First-principles data

| Formula | Space group | System | Method | Remark | Q at fixed vacancy concentration [eV] |
|---|---|---|---|---|---|
| ruthenium monosilicide (RuSi) | Pm-3m | Ga diffusion by exchange with a vacancy, substitutional on the Si site, paired with V_Si | optB86b-vdW on r²SCAN geometries | the same calculation in r2SCAN missed its lab check; may not be converged with the cell's size | 1.78 |